{"compound": "Cd7ZnSeTe7", "space_group": "Cm", "system": "Sb substituting for Te (site 3 of 7), sublattice concentration 1/21", "method": "DFT-r2SCAN", "lattice constant a [Å]": 7.876, "lattice constant b [Å]": 4.549, "lattice constant c [Å]": 30.05, "mean distance from the doped site to its 4 nearest neighbours [Å]": 2.766, "change in volume per atom [%]": -0.155}
{"compound": "Co3Ag2", "space_group": "P3m1", "system": "Ni substituting for Co (site 5 of 6), dopant: Ni, 5.56%", "method": "DFT-r2SCAN", "lattice constant a [Å]": 2.680, "lattice constant c [Å]": 21.76, "mean distance from the doped site to its 12 nearest neighbours [Å]": 2.628, "change in volume per atom [%]": 0.045}
{"compound": "UPS", "space_group": "P4/nmm", "system": "Br substituting for S, 12.5% Br", "method": "DFT-PBEsol", "lattice constant a [Å]": 3.748, "lattice constant c [Å]": 7.779, "mean distance from the doped site to its 5 nearest neighbours [Å]": 2.873, "change in volume per atom [%]": 2.201}
{"compound": "K2LiScCl6", "space_group": "I4/m", "system": "Ba substituting for K, 1 in 10", "method": "DFT-r2SCAN", "lattice constant a [Å]": 6.958, "lattice constant c [Å]": 10.27, "mean distance from the doped site to its 8 nearest neighbours [Å]": 3.262, "change in volume per atom [%]": 0.376}
{"compound": "PbSnS2", "space_group": "R-3m", "system": "Cu substituting for Sn, 25% Cu", "method": "DFT-r2SCAN", "lattice constant a [Å]": 4.048, "mean distance from the doped site to its 6 nearest neighbours [Å]": 2.778, "change in volume per atom [%]": -3.871}
{"compound": "NbSe", "space_group": "P-6m2", "method": "DFT-r2SCAN", "lattice constant a [Å]": 3.441, "lattice constant c [Å]": 3.476, "density [g/cm³]": 8.006, "mean distance to the nearest neighbour [Å]": 2.640, "mean distance from Nb to its 6 nearest neighbours [Å]": 2.640}
{"compound": "Ta2CrC3", "space_group": "P-3m1", "system": "Hf substituting for Cr, sublattice concentration 1/8", "method": "DFT-r2SCAN", "lattice constant a [Å]": 3.138, "lattice constant c [Å]": 15.02, "mean distance from the doped site to its 6 nearest neighbours [Å]": 2.239, "change in volume per atom [%]": 1.522}
{"compound": "Mg2SiO4", "space_group": "P-3m1", "system": "Mn substituting for Si, sublattice concentration 1/6", "method": "DFT-HSE06", "lattice constant a [Å]": 5.943, "lattice constant c [Å]": 4.826, "mean distance from the doped site to its 4 nearest neighbours [Å]": 1.772, "change in volume per atom [%]": 0.959}